{"compound": "Co4GeTi", "space_group": "P-6m2", "method": "optB86b-vdW", "remark": "doubtful: it includes the strain energy of another functional's geometry", "E_form [eV atom⁻¹]": -0.16}
{"compound": "ordered In0.6Al0.4P", "space_group": "#160", "method": "PBE", "E_form [eV atom⁻¹]": -0.37}